First-principles data

Mg4IrCu in I422, no. 97, pressurized to 5 GPa by DFT (r2SCAN) -> lowest optical-branch frequency at the BZ center (negative for an imaginary mode) 109.7 1/cm
InAlBAs3 in Cm by DFT (PBEsol) (remark: without LO-TO splitting) -> highest phonon wavenumber at q = 0 (without LO–TO splitting) 599 1/cm